crystal & case & functional & Co-Br distance [Å] & shortest Co-C distance (center to ligand) [Å] & longest Co-C distance (center to ligand) [Å] & Br-Co-C angle [degrees] & smallest C-Co-C angle [degrees] & largest C-Co-C angle [degrees] \\
\hline
gaseous CoBr(CO)3⁻ & doublet, anion of: bromotricarbonylcobalt & ωB97X-D3(BJ) & 2.424 & 1.795 & 1.817 & 112 & 100 & 119 \\